{"formula": "distorted, bare (100) slab of cubic TaN", "case": "P atom (bonded to 3 H, and to Ta of the surface) of intact adsorbed PH3, surface coverage 0.65 nm⁻²", "xc": "RPBE ΔSCF on r2SCAN+rVV10 geometries", "remark": "its lab check passed, but had no case like this; the thin slab distorts; the surface is metastable, as it has a lower form; the slab is probably too thin, so it may be 0.4 eV off", "P 2p3/2 core-level binding energy relative to E_F (calibrated against one experimental peak) [eV]": 131.73}
{"formula": "the gas-phase ion-pair formation e⁻ + SiCl2(PH3) → SiCl2⁻ + PH3⁺ + e⁻", "xc": "PBE0-D3(BJ)//ωB97X-D3(BJ)", "remark": "not checked against measurements", "thermochemical onset at 0 K [eV]": 8.89}
{"formula": "the reaction CH3C(O)NCH* → CH3C(O)NC* + H* on Ru(10-15)", "xc": "RPBE//rev-vdW-DF2", "remark": "not checked against measurements", "surface reaction energy ΔE, each adsorbate in its own cell [eV]": -0.31}
{"formula": "gas-phase reaction MgCp(OMe) → MgCp + OMe", "xc": "a collision-limit estimate on ωB97M-V//PBE0-D3(BJ)", "remark": "not checked against measurements", "upper limit of log10 k∞ (k∞ in s⁻¹) at 200 °C": -25.6, "upper limit of log10 k∞ (k∞ in s⁻¹) at 300 °C": -17.9, "upper limit of log10 k∞ (k∞ in s⁻¹) at 400 °C": -12.5}